Q: What does r2SCAN give for Au6 Ga2 Y1 (C2/m)?
A: The reflectance (450 nm) is 61 %, the reflectance (550 nm) is 66 %, the reflectance (633 nm) is 69 % and the reflectance (650 nm) is 69 %.

Task: estimate the r2SCAN result for SrZn11 (I41/amd).
Answer: reflectance (450 nm) 74 %, reflectance (550 nm) 75 %, reflectance (633 nm) 73 % and reflectance (650 nm) 73 %

Q: What does r2SCAN give for Au1 Ba3 (P4/mmm)?
A: The reflectance (450 nm) is 45 %, the reflectance (550 nm) is 57 %, the reflectance (633 nm) is 56 % and the reflectance (650 nm) is 54 %.

Q: What does r2SCAN give for Au4 Ca3 Ga4 (Immm)?
A: The reflectance (450 nm) is 60 %, the reflectance (550 nm) is 66 %, the reflectance (633 nm) is 72 % and the reflectance (650 nm) is 72 %.

Task: estimate the r2SCAN result for Ag3 In1 (I4/mmm).
Answer: reflectance (450 nm) 70 %, reflectance (550 nm) 78 %, reflectance (633 nm) 82 % and reflectance (650 nm) 83 %

Task: estimate the r2SCAN result for ScZrF6 (Fm-3m).
Answer: reflectance (450 nm) 1 %, reflectance (550 nm) 0.0 %, reflectance (633 nm) 0.0 % and reflectance (650 nm) 0.0 %

Task: estimate the r2SCAN+rVV10 result for As3 Ba2 Pt1 (Fmmm).
Answer: reflectance (450 nm) 42 %, reflectance (550 nm) 41 %, reflectance (633 nm) 41 % and reflectance (650 nm) 42 %

Task: estimate the r2SCAN result for MgCoAl5 (P4/mmm).
Answer: reflectance (450 nm) 61 %, reflectance (550 nm) 64 %, reflectance (633 nm) 67 % and reflectance (650 nm) 67 %

Q: What does r2SCAN give for In4 Mg2 Y3 (C2/m)?
A: The reflectance (450 nm) is 48 %, the reflectance (550 nm) is 51 %, the reflectance (633 nm) is 51 % and the reflectance (650 nm) is 51 %.

Q: What does r2SCAN+rVV10 give for Bi3 In2 Sn2 (Cmmm)?
A: The reflectance (450 nm) is 83 %, the reflectance (550 nm) is 85 %, the reflectance (633 nm) is 86 % and the reflectance (650 nm) is 86 %.

Task: estimate the r2SCAN result for Ir1 Nb1 Ti2 (Fm-3m).
Answer: reflectance (450 nm) 63 %, reflectance (550 nm) 58 %, reflectance (633 nm) 54 % and reflectance (650 nm) 54 %

Q: What does r2SCAN give for In2 Tl1 Zr3 (P4/mmm)?
A: The reflectance (450 nm) is 47 %, the reflectance (550 nm) is 45 %, the reflectance (633 nm) is 49 % and the reflectance (650 nm) is 50 %.

Task: estimate the r2SCAN result for Ga4 Ir1 Pt1 Sc2 (Amm2).
Answer: reflectance (450 nm) 48 %, reflectance (550 nm) 50 %, reflectance (633 nm) 58 % and reflectance (650 nm) 58 %

Task: estimate the r2SCAN result for Bi1 Mg3 Rh3 (R-3m).
Answer: reflectance (450 nm) 52 %, reflectance (550 nm) 61 %, reflectance (633 nm) 59 % and reflectance (650 nm) 58 %

Q: What does r2SCAN give for Al1 Sc4 Zn3 (R-3m)?
A: The reflectance (450 nm) is 48 %, the reflectance (550 nm) is 52 %, the reflectance (633 nm) is 55 % and the reflectance (650 nm) is 55 %.

Q: What does r2SCAN give for Al2 Ga2 Mg1 (C2/c)?
A: The reflectance (450 nm) is 88 %, the reflectance (550 nm) is 88 %, the reflectance (633 nm) is 88 % and the reflectance (650 nm) is 88 %.